Simulation summary

According to GGA-PBEsol, CsNaPo (P4/nmm) has a mean atomic volume of 41.6 Å3/atom.
According to GGA-PBEsol, the point defect Mo_Si in orthorhombic zinc silicon nitride (1-in-8 replacement) has a total spin moment per cell of 2 μ_B and a largest local spin magnetic moment μ_spin of 1.035 μ_B.
According to HSE, the (11-20) surface of CsMnBiCl6 (P312) (10.2 Å film) has an IP of 7.18 eV.
According to r²SCAN, the point defect Pt_Pd in B2 MnPd (1-in-16 replacement) has an average DOS within approximately ±0.4 eV of the Fermi level of 0.466 states/eV per atom, a total spin moment per cell of 0.000 μ_B and a largest local spin magnetic moment μ_spin of 4.176 μ_B.
At the r²SCAN level, the (110) MgFeIr2 surface (Fm-3m) (t_film = 6.4 Å) shows a computed band gap Eg of 0.00 eV.
According to r²SCAN, LiTiP2O7 (lithium titanium pyrophosphate) (P2_1) has a largest local spin magnetic moment μ_spin of 0.767 μ_B.
According to r²SCAN, Ti5Co4Al (P4/mmm) (remark: doubtful: it relaxed to a cell whose proportions differ from the given one's by over 8%) has an average DOS within approximately ±0.2 eV of the Fermi level of 0.567 states/eV per atom, a near-EF spin polarization of 60.92 % and a largest local spin magnetic moment μ_spin of 1.476 μ_B.
At the HSE level, the (001) NiBiSe surface (P2_13) (t_film = 6.1 Å) shows a computed lowest direct band-gap energy E_dir of 0.589 eV.